First-principles data

Q: What does HSE06 hybrid DFT give for the (010) surface of TiTaAl4 (Cmcm) (12.2 Å film) (remark: doubtful)?
A: The density of electronic states g(E) within roughly 0.2 eV on either side of the Fermi level is 0.296 states/eV per atom.

Q: What does DFT (PBEsol) give for a (110) thin film of Sr2Ir (~8 Å thick, outermost Ir replaced by Co)?
A: The density of electronic states g(E) within roughly 0.2 eV on either side of the Fermi level is 1.263 states/eV per atom, the spin polarization P close to the Fermi level is -55.06 % and the maximum spin magnetic moment on a single atom is 1.275 Bohr magnetons.